Calculated properties

[r²SCAN] ClLuO4Sb2 [P4/mmm, No. 123], +2.4% biaxial strain in the (100) plane (remark: without LO-TO splitting): maximum zone-center phonon frequency (no LO-TO splitting) = 568 cm⁻¹
[PET-OMat-S (machine-learned potential)] YHfAl6 [P-6m2] (remark: without LO-TO splitting): maximum zone-center phonon frequency (no LO-TO splitting) = 311 cm⁻¹